First-principles data

With r2SCAN meta-GGA, we obtain for Mn6MoW2 (Fmmm) (remark: doubtful) an energy of formation of 0.2 eV/atom. Calculations on RbNS₃ (R3m) with r2SCAN meta-GGA yield an energy of formation of -0.1 eV/atom. Calculations on Co₂YBSi (I4mm) with HSE06 hybrid DFT yield an energy of formation of -0.5 eV/atom. With WC, we obtain for InTi₃N (Pmmm) an energy of formation of -1.1 eV/atom. Calculations on calcium magnesium oxide (P4/nmm) with PBEsol+D3(BJ) yield an energy of formation of -2.9 eV/atom. With PET-OMat-S (machine-learned potential), we obtain for Au₂RhSc (I4/mmm) an energy of formation of -0.6 eV/atom. Calculations on GaTlLa₄Mg₂N₂ (I4/mmm) with DFT-LDA (remark: doubtful: it includes the strain energy of another functional's geometry) yield an energy of formation of -0.8 eV/atom. Calculations on Tl₂At₃ (I4₁/amd) with DFT-LDA yield an energy of formation of -0.6 eV/atom. With HSE06 hybrid DFT, we obtain for Ga₃InNAs₃ (Amm2) an energy of formation of -0.1 eV/atom. Calculations on Al₄CS₄ (Cmc2₁) with HSE06 hybrid DFT yield an energy of formation of -0.9 eV/atom. With r2SCAN meta-GGA, we obtain for Al₅In₃P₆As₂ (R3m) an energy of formation of -0.6 eV/atom. Calculations on Cd₂SSe (I4̄2d) with HSE06 hybrid DFT yield an energy of formation of -0.8 eV/atom.